Simulation summary

Hf3S4Se2, isolated sheet; DFT-PBE; hole effective mass m_h* harmonically averaged over directions: 0.222 m_0
InGa3Se3S (space group P3m1), -1.2% biaxial strain in the (0001) plane; DFT (LDA); hole effective mass m_h* harmonically averaged over directions: 0.218 m_0
ZrHf3O8 (space group Cmmm), +3.6% shear strain between [001] and [100]; DFT (LDA); hole effective mass m_h* harmonically averaged over directions: 2.304 m_0
GeHfO4 (space group Cmmm); mBJ; hole effective mass m_h* harmonically averaged over directions: 2.027 m_0
cubic LaAlO3, +1.6% isotropic strain within the (001) plane; DFT-PBE (remark: doubtful); hole effective mass m_h* harmonically averaged over directions: 0.931 m_0
ZrSi5N8 (space group Pm); GFN1-xTB (tight binding); hole effective mass m_h* harmonically averaged over directions: 2.106 m_0
Ba2ZrPbO6 (space group Fm-3m); DFT-PBE (remark: doubtful); hole effective mass m_h* harmonically averaged over directions: 1.272 m_0
matlockite-type SrFCl; DFT-r2SCAN; hole effective mass m_h* harmonically averaged over directions: 1.565 m_0
ZrPtS4 (space group P2/m); PBE+D3(BJ); hole effective mass m_h* harmonically averaged over directions: 0.527 m_0; VRH shear modulus G: 25.69 GPa; VRH-averaged elastic modulus E: 63.97 GPa; ν (Hill average): 0.245
Mg4HfTiSe8 (space group P222_1); DFT-r2SCAN; hole effective mass m_h* harmonically averaged over directions: 0.597 m_0
Re2O4Cl5 (space group P1); rev-vdW-DF2 (remark: doubtful); hole effective mass m_h* harmonically averaged over directions: 6.301 m_0
pyrochroite MnH2O2 (space group P-3m1); rev-vdW-DF2 (remark: not the ground state); hole effective mass m_h* harmonically averaged over directions: 1.208 m_0; VRH shear modulus G: 30.48 GPa; VRH-averaged elastic modulus E: 76.47 GPa; elastic tensor component C11: 131.1 GPa; elastic tensor component C12: 55.33 GPa; elastic tensor component C13: 21.42 GPa
Ba3ZrTi2O9 (space group Cmm2), +1.6% isotropic strain within the (100) plane; DFT-r2SCAN (remark: doubtful); hole effective mass m_h* harmonically averaged over directions: 1.305 m_0
PbGeI4 (space group C2/m); WC; hole effective mass m_h* harmonically averaged over directions: 0.780 m_0
BiSb3Se3Te3, isolated sheet; DFT-PBEsol; hole effective mass m_h* harmonically averaged over directions: 0.448 m_0
Si2GeO6 (space group C2); DFT-PBE (remark: doubtful); hole effective mass m_h* harmonically averaged over directions: 3.422 m_0
SnGeSi14 (space group P-42m); DFT-PBE; hole effective mass m_h* harmonically averaged over directions: 0.208 m_0
γ-MgH2 (space group Pbcn), -2% isotropic strain within the (001) plane; DFT-PBEsol; hole effective mass m_h* harmonically averaged over directions: 1.446 m_0
Y2TaNbO8 (space group C2); DFT-PBE; hole effective mass m_h* harmonically averaged over directions: 1.825 m_0
Al2B3N4P (space group Imm2), sheared by +2.25% between the [001] and [100] axes; PBE+D3; hole effective mass m_h* harmonically averaged over directions: 0.426 m_0
Hf2Zr3O10 (space group R-3m), +2% isotropic strain within the (0001) plane; DFT-PBEsol; hole effective mass m_h* harmonically averaged over directions: 0.708 m_0; energy difference ΔE with respect to the unstrained lattice: 7.632 meV atom⁻¹; mean in-plane normal stress in the tension-positive convention: 5.834 GPa
LaYAl2O6 (space group I-42m), +1% biaxial strain in the (100) plane; DFT-PBEsol; hole effective mass m_h* harmonically averaged over directions: 0.983 m_0; energy difference ΔE with respect to the unstrained lattice: 2.789 meV atom⁻¹; mean in-plane normal stress in the tension-positive convention: 4.217 GPa
Al4PAs2Sb (space group Pm); LAK; hole effective mass m_h* harmonically averaged over directions: 0.369 m_0
Al5P2As2Sb (space group I-4m2); PW91 (remark: doubtful); hole effective mass m_h* harmonically averaged over directions: 0.414 m_0
TaVMoO8 (space group Cm), ε = +2% along [001], all other strain components zero; r²SCAN+rVV10; hole effective mass m_h* harmonically averaged over directions: 2.392 m_0
LuGaO3 (space group P6_3/mmc), lattice parameters set to LuAlO3 values; DFT-PBE; hole effective mass m_h* harmonically averaged over directions: 1.178 m_0
Ba2ZrSi2O8 (space group P4bm); TPSS (remark: doubtful); hole effective mass m_h* harmonically averaged over directions: 3.193 m_0
H4NF (space group P63mc); DFT-PBE (remark: doubtful); hole effective mass m_h* harmonically averaged over directions: 7.569 m_0
Sc2InAlN4 (space group Cm), at 10 GPa; DFT-PBE; hole effective mass m_h* harmonically averaged over directions: 0.533 m_0
W2MoS6, isolated sheet, uniaxial strain ε_xx = +4.8%, x ∥ shortest lattice vector; DFT-PBEsol; hole effective mass m_h* harmonically averaged over directions: 2.180 m_0; energy difference ΔE with respect to the unstrained lattice: 24.94 meV atom⁻¹; in-plane uniaxial stress (+ tensile, − compressive): 5.593 N/m
alpha-quartz SiO2 (space group P3221), at 10 GPa; PBE+D3(BJ) (remark: doubtful); hole effective mass m_h* harmonically averaged over directions: 3.776 m_0
NaLaTi2O6 (space group Amm2), +5.4% shear strain between [010] and [001]; DFT-PBE (remark: doubtful); hole effective mass m_h* harmonically averaged over directions: 1.348 m_0